First-principles data

orthorhombic Ge₃NiPd₂Ti₃ [Amm2], +4.5% uniaxial strain along [100] by MACE-MPA-0 (machine-learned potential) → energy relative to the unstrained cell 11.19 meV/atom, uniaxial stress, positive in tension 5.479 GPa